Computed values

low-density amorphous structure of InGaZnO4 at 5.24 grams per cubic centimetre, O atom (bonded to 1 In and 2 Ga; 3.73 Å from the defect) at an O vacancy (charge 0; the missing O was bonded to 1 In, 1 Ga and 2 Zn; nearest metals Ga at 1.5 Å, In at 1.9 Å, Zn at 2.4 Å, Zn at 2.5 Å and Zn at 3.6 Å)
functional: r2SCAN meta-GGA
remark: such values missed their lab check; a learned potential made the glass
quadrupole coupling C_Q of ¹⁷O: 3.39 MHz
field-gradient asymmetry η: 0.50